Simulation summary

- TiTaSi2 (space group Pm): r²SCAN lattice constant a 4.526 Å, lattice constant b 7.501 Å, lattice constant c 7.117 Å, density 7.834 g/cm³, mean distance to the nearest neighbour 2.571 Å, β of the conventional cell 90.01 °
- Mo₃S₈W (space group Imm2), +1.8% [100]/[001] shear strain: GGA-PBE theoretical band gap 0.80 eV
- CrMoN₂ (space group P3̄m1): GGA-PBE (remark: doubtful) elastic Debye temperature 845.6 K
- As₂In₄PSb (space group Amm2), +1.6% uniaxial strain parallel to [010]: r²SCAN volume 29.7 Å³ per atom
- Fe₂MnNi₃ (space group P4/mmm), biaxially strained by -1% in the (001) plane: GGA-PBEsol volume 10.6 Å³ per atom
- CdS₈Zn₇ (space group P3m1): LDA energy of formation -0.85 eV per atom
- CoNiRuSi₆ (space group Imm2), +3% [100]/[001] shear strain: GGA-PBEsol theoretical band gap 0.00 eV
- Al₂GaN₂P (space group P2₁), ε = +3% along [100], all other strain components zero: PBEsol+D3 mean electron mass 0.22 electron masses